crystal  case  functional  remark  result
polar orthorhombic (Pca21) HfO2 with Y on 6.25% of the cation sites and V on 6.25% of the cation sites  stress-free, one quasi-random Hf28Y2V2O64 cell  LDA  -  ⟨ε^S⟩, static relative permittivity 26.9; static k value along the long a-axis at fixed strain 26.8; ε22(0), electronic plus ionic, at fixed strain 27.1; static dielectric constant along the polar c axis at fixed strain 26.8
Ga/V co-doped tetragonal ZrO2 (P42/nmc) with 3.12% Ga and 3.12% V on the cation sites  stress-free, one quasi-random Zr30GaVO64 cell  LDA  the same calculation in r2SCAN+rVV10 missed its lab check  ⟨ε^S⟩, static relative permittivity 36.3; smallest principal component of the clamped static dielectric tensor 23.2; middle eigenvalue of the static dielectric tensor at fixed strain 40.0; ε_max^S (static, largest principal value) 45.7
Y-doped polar orthorhombic HfO2 (Pca2₁) with Y on 12.5% of cation sites, compensating vacancies on 3.12% of O sites, and the dopants filling adjacent cation planes normal to b in turn  stress-free, Hf28Y4O62 cell  LDA  -  ⟨ε^S⟩, static relative permittivity 22.0; static k value along the long a-axis at fixed strain 19.6; ε22(0), electronic plus ionic, at fixed strain 22.6; static dielectric constant along the polar c axis at fixed strain 23.8
t-Hf0.5Zr0.5O2:Na (P42/nmc) with 6.25% Na on the cation sublattice and 4.69% charge-compensating V_O on the O sublattice  stress-free, one quasi-random Hf15Zr15Na2O61 cell  LDA  the same calculation in r2SCAN+rVV10 missed its lab check; the tetragonal cell is distorted, and is tetragonal only on average; linear only in small fields  ⟨ε^S⟩, static relative permittivity 28.6; smallest principal component of the clamped static dielectric tensor 26.1; middle eigenvalue of the static dielectric tensor at fixed strain 28.5; ε_max^S (static, largest principal value) 31.0